Computed values

DFT-HSE06 gives interstitial Si near the interface of Si4O5N2 on Si(001) (1.2 Å into the Si from interface 1, bonded to 1 N + 1 O + 1 Si at charge +2, bonded to 1 N + 3 Si at charge 0) (remark: one site in one model; a metastable level; this method missed its lab check) a vertical transition level relative to the Si valence band maximum, q = +1 → 0 of 0.40 eV, a lattice relaxation energy following the vertical +1 → 0 transition of 0.09 eV, a vertical transition level relative to the Si valence band maximum, q = 0 → +1 of 0.21 eV, a lattice relaxation energy following the vertical 0 → +1 transition of 0.09 eV and a mass-weighted displacement ΔQ between charge states +1 and 0 of 1.1 amu^½ Å.
DFT-HSE06 gives interstitial H near the interfaces of the HfO2/SiO2 stack on Si(001) (within the amorphous SiO2 layer, 1.4 Å from its boundary with the upper (001) face of Si (interface 1), q = +1: bound to 2 Si, q = -1: bound to 1 Si) (remark: one site in one model; its rebonding leaves an atom further out short of a bond; this method missed its lab check) a vertical transition level relative to the Si valence band maximum, q = 0 → -1 of 1.16 eV, a lattice relaxation energy following the vertical 0 → -1 transition of 0.32 eV and a mass-weighted displacement ΔQ between charge states 0 and -1 of 2.8 amu^½ Å.
DFT-HSE06 gives interstitial H near the interface of Si2N2O on Si(001) (1.0 Å into the Si from interface 1, bonded to 1 Si at charge +1, bonded to 1 Si at charge -1) (remark: one site in one model; one charge is only metastable; includes a wider rearrangement of the stack; this method missed its lab check; includes rebonding) a vertical transition level relative to the Si valence band maximum, q = 0 → +1 of 0.40 eV, a lattice relaxation energy following the vertical 0 → +1 transition of 2.83 eV and a mass-weighted displacement ΔQ between charge states +1 and 0 of 13.0 amu^½ Å.